Computed values

According to r2SCAN molecular dynamics, one impact of a neutral 25 eV Ar atom on reconstructed F-terminated a-Al2O3 surface (incident along the normal, on a line that passes 1.32 Å from F 0.7 Å above the top and 1.45 Å from Al 0.5 Å below the top, slab at 0 K, depths below the host's highest atom, negative above it) (remark: one trajectory, not a mean; a learned potential made the glass) has a depth of the impinging particle after 37 fs of simulation time of -0.26 Å, a depth of the impinging particle after 42.1 fs of simulation time of -0.02 Å, a depth of the impinging particle after 72.7 fs of simulation time of 0.44 Å, a depth of the impinging particle after 108.1 fs of simulation time of -0.23 Å, a depth of the impinging particle after 122.8 fs of simulation time of -0.72 Å and a depth of the impinging particle after 153.3 fs of simulation time of -1.85 Å.
At the r2SCAN molecular dynamics level, one impact of a neutral 50 eV Ar atom on clean W(110) surface (incident at 30° from the normal, on a line that passes 1.73 Å from W at the top and 0.96 Å from W at the top, slab at 0 K, depths below the host's highest atom, negative above it) (remark: one trajectory, not a mean) shows a depth of the impinging particle after 0.8 fs of simulation time of -4.24 Å, a depth of the impinging particle after 5 fs of simulation time of -3.68 Å, a depth of the impinging particle after 9.2 fs of simulation time of -3.12 Å, a depth of the impinging particle after 13.4 fs of simulation time of -2.55 Å, a depth of the impinging particle after 17.6 fs of simulation time of -1.99 Å and a depth of the impinging particle after 21.9 fs of simulation time of -1.44 Å.
According to r2SCAN molecular dynamics, one impact of a neutral 25 eV Kr atom on bare monoclinic HfO2(-111) (incident along the normal, on a line that passes 0.80 Å from O 1.2 Å below the top and 1.59 Å from Hf 1.2 Å below the top, slab at 0 K, depths below the host's highest atom, negative above it) (remark: one trajectory, not a mean) has a depth of the impinging particle after 1.3 fs of simulation time of -3.05 Å, a depth of the impinging particle after 9.8 fs of simulation time of -2.40 Å, a depth of the impinging particle after 18.4 fs of simulation time of -1.75 Å, a depth of the impinging particle after 27 fs of simulation time of -1.11 Å, a depth of the impinging particle after 35.7 fs of simulation time of -0.50 Å and a depth of the impinging particle after 47.2 fs of simulation time of 0.10 Å.
According to r2SCAN molecular dynamics, one impact of a neutral 25 eV Ne atom on free sheet of graphene (incident along the normal, aimed at a point 0.1 Å from the highest C atom, on a line that passes 0.10 Å from C at the top and 1.36 Å from C at the top, slab at 0 K, depths below the host's highest atom, negative above it) (remark: one trajectory, not a mean) has a depth of the impinging particle after 0.8 fs of simulation time of -2.92 Å, a depth of the impinging particle after 5 fs of simulation time of -2.27 Å, a depth of the impinging particle after 9.3 fs of simulation time of -1.64 Å, a depth of the impinging particle after 14.7 fs of simulation time of -0.99 Å, a depth of the impinging particle after 15.8 fs of simulation time of -0.91 Å and a depth of the impinging particle after 35.3 fs of simulation time of -1.20 Å.
At the r2SCAN molecular dynamics level, one impact of a neutral 25 eV Ar atom on β-Si3N4 (0001) with surface densities of 6.0 Si–H and 6.0 NH per square nanometre (incident along the normal, aimed at a point 0.1 Å from the highest Si atom, on a line that passes 0.90 Å from H 1.0 Å above the top and 0.10 Å from Si 0.1 Å below the top, slab at 0 K, depths below the host's highest atom, negative above it) (remark: one trajectory, not a mean) shows a depth of the impinging particle after 1.2 fs of simulation time of -3.83 Å, a depth of the impinging particle after 7.1 fs of simulation time of -3.18 Å, a depth of the impinging particle after 13 fs of simulation time of -2.54 Å, a depth of the impinging particle after 18.9 fs of simulation time of -1.93 Å, a depth of the impinging particle after 26.3 fs of simulation time of -1.27 Å and a depth of the impinging particle after 28.4 fs of simulation time of -1.15 Å.
At the r2SCAN molecular dynamics level, one impact of a neutral 25 eV Ar atom on Cl-terminated Ge(100)-(2×1) (one Cl per dimer atom) (incident along the normal, on a line that passes 0.71 Å from Ge 2.6 Å below the top and 1.29 Å from Ge 4.0 Å below the top, slab at 0 K, depths below the host's highest atom, negative above it) (remark: one trajectory, not a mean) shows a depth of the impinging particle after 1.2 fs of simulation time of -4.85 Å, a depth of the impinging particle after 7.1 fs of simulation time of -4.20 Å, a depth of the impinging particle after 13 fs of simulation time of -3.55 Å, a depth of the impinging particle after 19 fs of simulation time of -2.90 Å, a depth of the impinging particle after 25.2 fs of simulation time of -2.25 Å and a depth of the impinging particle after 31.4 fs of simulation time of -1.61 Å.